Computed values

A neutral Al-on-In antisite in InAl3AsPSb2 [Pmm2] (32-atom cell, from the pure elements) was studied in DFT (r2SCAN), where its formation energy equals -0.3 eV. A neutral Ti vacancy in HfTiN2 [P4/mmm] (32-atom cell, from the pure elements) was studied in PET-OMAD-S (machine-learned potential), where its formation energy equals 2.7 eV.